First-principles data

rhombohedral NiCdC2O6 (R-3, rhombohedral), (0001) in-plane biaxial strain of +1%; r2SCAN+rVV10; net moment: 0.2 μB per atom
tetragonal ordered LiBeP0.5Sb0.5 (P4mm, tetragonal); PET-OMat-S (machine-learned potential); energy of formation: -0.4 eV per atom